{"compound": "trigonal InAl5SbAs5", "space_group": "P3m1, #156", "system": "P = 4 GPa", "method": "HSE06", "relative change in volume ΔV/V_0 [%]": -5.112}
{"compound": "orthorhombic Mn7Ni", "space_group": "Pmmm, #47", "system": "+1.5% equibiaxial strain in (001)", "method": "PBEsol", "remark": "doubtful", "magnetic moment per atom [μ_B/atom]": 0.11}
{"compound": "orthorhombic HfV2N", "space_group": "Cmmm, #65", "system": "cell parameters taken from HfTi2N", "method": "r2SCAN", "electronic DOS in a window of about ±0.2 eV centered on the Fermi energy [states/eV per atom]": 0.774, "average Fermi velocity [10⁵ m/s]": 2.716, "spin polarisation of the electronic states near the Fermi level [%]": 14.88, "largest atomic spin magnetic moment [Bohr magnetons]": 0.494}
{"compound": "monoclinic Co3IrNi2", "space_group": "P2/m, #10", "method": "r2SCAN+rVV10", "magnetic moment per atom [μ_B/atom]": 1.26}
{"compound": "orthorhombic La6Zn4CdSi", "space_group": "Cmmm, #65", "method": "vdW-DF-cx", "electronic DOS in a window of about ±0.4 eV centered on the Fermi energy [states/eV per atom]": 0.888}
{"compound": "orthorhombic Lu2Cu2SrPbS6", "space_group": "Amm2, #38", "method": "HSE06", "lattice parameter along the a axis [Å]": 10.05, "length of lattice vector b [Å]": 3.897, "length of lattice vector c [Å]": 12.98, "ρ [g/cc]": 6.296, "⟨d_NN⟩ [Å]": 2.504, "shortest bond length from Sr to its first coordination sphere [Å]": 2.973}
{"compound": "rhombohedral BiSc3O6", "space_group": "R-3, #148", "method": "r2SCAN0", "calculated direct band gap [eV]": 5.038, "50th-percentile optical transition energy [eV]": 9.113}
{"compound": "orthorhombic Cu2NiSn3", "space_group": "Cmmm, #65", "method": "HSE06", "mean atomic volume [Å^3/atom]": 18.4}